Simulation summary

According to PW91, WC-type NbN (biaxially strained by -0.5% in the (0001) plane) has a density of electronic states g(E) within roughly 0.4 eV on either side of the Fermi level of 0.126 states/eV per atom.

At the PET-OMat-S (machine-learned potential) level, MnNbN in I4_1md (remark: doubtful: it relaxed to a cell whose proportions differ from the given one's by over 8%; without LO-TO splitting) shows a highest phonon wavenumber at q = 0 (without LO–TO splitting) of 602 cm-1.

According to r2SCAN, the (101) facet of Pb2Rh in I4/mcm (6.6 Å slab) has a density of electronic states g(E) within roughly 0.2 eV on either side of the Fermi level of 0.531 states/eV per atom.

At the PET-OMat-S (machine-learned potential) level, NbTiSi4 in Amm2 (remark: without LO-TO splitting) shows a highest phonon wavenumber at q = 0 (without LO–TO splitting) of 437 cm-1.